* HgZnS2 in No. 156: GW (G0W0@PBE) calculated direct gap Eg,dir 1.089 eV
* LaSc4 in No. 139: PBEsol calculated energy gap 0.00 eV